First-principles data

DFT-r2SCAN gives CuPt$_{2}$Te$_{2}$ (space group R$\bar{3}$m) a density of 11.83 g/cm³, an energy above competing phases of 137 meV/atom, a cohesive energy of 4.16 eV/atom and a states at Fermi level of 0.32 per eV per atom. DFT-r2SCAN gives SmZr$_{2}$N$_{3}$(0001) surface (space group P$\bar{3}$m1) a work function of 3.38 eV. DFT-r2SCAN gives Mg$_{4}$Cd$_{4}$Zn$_{7}$GeSe$_{16}$ (space group C2) a net moment of 0.00 μB per atom. r2SCAN+rVV10 gives LiIn$_{2}$AlSb$_{2}$Te$_{2}$ (space group P$\bar{4}$2$_{1}$m) a density of 4.93 g/cm³, an energy above competing phases of 25 meV/atom and a cohesive energy of 3.15 eV/atom. DFT-r2SCAN predicts that Gd2NH (space group R-3m) has a net moment of 0.08 μB per atom. r2SCAN+rVV10 gives tetragonal YC$_{2}$ (space group I4/mmm) a bulk modulus of 123 GPa. r2SCAN+rVV10 gives Li$_{29}$MgZnO(CN$_{2}$)$_{15}$(NH$_{2}$) (space group Cm) a volume of 11.7 Å³ per atom. DD-r2SCANH with spin-orbit coupling gives ZnBe$_{4}$Se$_{5}$ (space group C2) an excess of the least direct gap over the band gap by DD-r2SCANH of 0.00 eV. r2SCAN+rVV10 predicts that Li$_{2}$Pb$_{2}$TeSe$_{2}$ (space group R$\bar{3}$m) has an energy of formation of -0.91 eV per atom. DFT-PBEsol gives BaB$_{4}$N$_{5}$H (space group Pnma) a mean surface energy of the equilibrium shape of 0.61 J/m², a share of the equilibrium shape on its main form of face of 57 %, a flatness of the equilibrium shape of 1.41, an elongation of the equilibrium shape of 3.56, a sphericity of the equilibrium shape of 0.69 and a formation energy of a 5 nm particle of -1.069 eV per atom. DFT-HSE06 gives emplectite (BiCuS$_{2}$) a calculated band gap of 1.31 eV. In experiments on it, the band gap is 1.65 eV. DFT-r2SCAN predicts that ThCo$_{2}$Si$_{2}$(001) surface (space group I4/mmm) (remark: on the Th side of (001), next to Th) has a barrier to splitting gaseous H2 in r2SCAN of 0.09 eV, a barrier to splitting adsorbed H2 in r2SCAN of 0.21 eV and a transition-state energy for splitting H2 in r2SCAN of 0.09 eV.